An S atom (bonded to H and C, and to Cu of the surface) of intact adsorbed EtSH on bare Cu(111) (coverage 1.14 per nm²) was studied in r2SCAN ΔSCF on r2SCAN+rVV10 geometries (remark: not checked against measurements), where its core-level S 2p3/2 binding-energy shift (relative to S bonded to H and C in gaseous EtSH, after adding the adsorbate-free surface's work function) equals -0.71 eV, its initial-state part of the S 2p3/2 shift (relative to S bonded to H and C in gaseous EtSH, after adding the adsorbate-free surface's work function) equals 2.22 eV and its final-state (screening) part of the S 2p3/2 shift (relative to S bonded to H and C in gaseous EtSH, after adding the adsorbate-free surface's work function) equals -2.93 eV. Within r2SCAN ΔSCF on r2SCAN+rVV10 geometries, an S atom (in Cl2HHfS; bonded to H and Hf; accepting an H bond from O) of the adsorbed product of the step O-HfCl3* + H2S → O-HfCl2(SH)* + HCl (earlier: HfCl4 binds at O-H and loses Cl as HCl) on (101) face of alpha-cristobalite SiO₂ carrying 4.9 hydroxyls per square nanometre as single silanols (coverage 0.61 × 10¹⁴ cm⁻²) (remark: not checked against measurements; the product may have lower forms) is found to have an EB(S 2p3/2) − EB(S 2p3/2 of S bonded to 2 H in gas-phase H₂S) of -2.23 eV, a S 2p3/2 initial-state shift vs. S bound to 2 H in H₂S(g) of -0.35 eV and a screening contribution to the S 2p3/2 binding energy shift with respect to S bound to 2 H atoms in gaseous H₂S of -1.88 eV.